formula & system & method & remark & result \\
\hline
interstitial O at the Σ75 (3 $\bar{4}$ 0)/(2 $\bar{1}$1 10) 52.2° asymmetric grain boundary in CsCl-type RuAl & site ranked 3 of 127 by stability with a machine-learned interatomic potential (1 = most stable), 0.75 solute atoms/nm² & r²SCAN + Landauer transport & this method missed its lab check on pure metals' clean boundaries & excess specific resistance relative to the clean boundary 0.114 fΩ m²; resistance–area product (RA) 1.45 fΩ m²; mean probability of electron backscattering into the (3 $\bar{4}$ 0) grain for incidence from that grain 66.4 %; mean probability of electron backscattering into the (2 $\bar{1}$1 10) grain for incidence from that grain 66.5 %; G/A (Landauer) 0.4568 ×10¹⁵ S/m² \\
interstitial F at the Σ5 (210)[001] symmetric tilt grain boundary in CsCl-type NiAl & 2.73 solute atoms per nm² & LAK + Landauer transport & the same calculation in r2SCAN missed its lab check on pure metals' clean boundaries; the solute changed the boundary's structure; may not be converged & excess specific resistance relative to the clean boundary 0.422 fΩ m²; resistance–area product (RA) 1.27 fΩ m²; mean electron reflectance 56.3 %; G/A (Landauer) 0.4423 ×10¹⁵ S/m² \\
Cu at the Σ7 (21-30)[0001] symmetric tilt grain boundary in hcp Ru & substituting for Ru, 3.28 solute atoms per nm² & PBEsol + Landauer transport & the same calculation in r2SCAN missed its lab check on pure metals' clean boundaries; the solute changed the boundary's structure; may not be converged & excess specific resistance relative to the clean boundary 0.013 fΩ m²; resistance–area product (RA) 0.592 fΩ m²; mean electron reflectance 46.3 %; G/A (Landauer) 0.7820 ×10¹⁵ S/m² \\
B-doped Σ5 (210)[001] symmetric tilt grain boundary in fcc Ir & interstitial impurity, 1.21 impurity atoms per nm² & r²SCAN + Landauer transport & this method missed its lab check on pure metals' clean boundaries; may not be converged & excess specific resistance relative to the clean boundary 0 fΩ m²; resistance–area product (RA) 0.456 fΩ m²; mean electron reflectance 48.4 %; G/A (Landauer) 1.060 ×10¹⁵ S/m² \\
Si-doped Σ5 (310)[001] symmetric tilt grain boundary in fcc Cu & occupying Cu lattice sites, 1.24 solutes per nm² & PBEsol + Landauer transport & the same calculation in r2SCAN missed its lab check on pure metals' clean boundaries; may not be converged & excess specific resistance relative to the clean boundary 0.033 fΩ m²; resistance–area product (RA) 0.184 fΩ m²; mean electron reflectance 17.4 %; G/A (Landauer) 0.9482 ×10¹⁵ S/m² \\
S in fcc Rh (at the Σ3 (112)[1$\bar{1}$0] STGB) & interstitial impurity, 1.41 impurity atoms per nm² & LAK + Landauer transport & the same calculation in r2SCAN missed its lab check on pure metals' clean boundaries; may not be converged & excess specific resistance relative to the clean boundary 0.002 fΩ m²; resistance–area product (RA) 0.349 fΩ m²; mean electron reflectance 44.9 %; G/A (Landauer) 1.287 ×10¹⁵ S/m² \\
P substituting for Al at the Σ5 (310)[001] symmetric tilt grain boundary in L12 Al$_{3}$Sc & 1.89 solutes per nm² of boundary & LAK + Landauer transport & the same calculation in r2SCAN missed its lab check on pure metals' clean boundaries; may not be converged & excess specific resistance relative to the clean boundary 0.31 fΩ m²; resistance–area product (RA) 2.12 fΩ m²; mean electron reflectance 55.1 %; G/A (Landauer) 0.2592 ×10¹⁵ S/m² \\
C at the Σ11(332)[1$\bar{1}$0] STGB in bcc Mo & interstitial impurity, 1.07 impurity atoms per nm² & LAK + Landauer transport & the same calculation in r2SCAN missed its lab check on pure metals' clean boundaries; may not be converged & excess specific resistance relative to the clean boundary 0.024 fΩ m²; resistance–area product (RA) 0.981 fΩ m²; mean electron reflectance 53.2 %; G/A (Landauer) 0.5421 ×10¹⁵ S/m² \\
Sn-on-Mo substitutional defect at a C11b MoSi$_{2}$ (112)/[1$\bar{1}$0] symmetric tilt boundary & 2.44 solutes per nm² of boundary & PBEsol + Landauer transport & the same calculation in r2SCAN missed its lab check on pure metals' clean boundaries; may not be converged; sensitive to the cell, as the crystal has few channels & excess specific resistance relative to the clean boundary -3.3 fΩ m²; resistance–area product (RA) 10.4 fΩ m²; mean electron reflectance 60.0 %; G/A (Landauer) 0.05778 ×10¹⁵ S/m² \\
interstitial C at the asymmetric 52.2° grain boundary (3 -4 0)/(2 -11 10) (Σ75) in bcc W & site ranked 3 of 135 from the most stable by a learned potential, 0.66 solute atoms per nm² & r²SCAN + Landauer transport & this method missed its lab check on pure metals' clean boundaries & excess specific resistance relative to the clean boundary -0.019 fΩ m²; resistance–area product (RA) 1.61 fΩ m²; mean probability of electron backscattering into the (3 $\bar{4}$ 0) grain for incidence from that grain 56.5 %; mean probability of electron backscattering into the (2 $\bar{1}$1 10) grain for incidence from that grain 56.9 %; G/A (Landauer) 0.3530 ×10¹⁵ S/m² \\
fluorite CoSi$_{2}$ Σ11 (113)[1$\bar{1}$0] symmetric tilt boundary with Ag replacing Co & 2.13 solutes per nm² of boundary & LAK + Landauer transport & the same calculation in r2SCAN missed its lab check on pure metals' clean boundaries; may not be converged & excess specific resistance relative to the clean boundary 0.5 fΩ m²; resistance–area product (RA) 2.56 fΩ m²; mean electron reflectance 67.1 %; G/A (Landauer) 0.2620 ×10¹⁵ S/m² \\